Simulation summary

compound, case, functional, result
[WO2F(OH)(H2O)2](aq), "distorted octahedral structure, 2S + 1 = 1", ωB97M-V/SMD//B3LYP-D4 with no outer waters, Wiberg bond order from W to F 0.58; lowest Wiberg bond order from W to oxo 1.66; highest Wiberg bond order from W to oxo 1.69; Wiberg bond order from W to hydroxide 0.80; lowest Wiberg bond order from W to water 0.20; highest Wiberg bond order from W to water 0.22
[WOF4(H2O)](aq), "distorted octahedral structure, 2S + 1 = 1", ωB97M-V/SMD//B3LYP-D4 with no outer waters, Wiberg bond order from W to F 0.71; Wiberg bond order from W to oxo 1.91; Wiberg bond order from W to water 0.23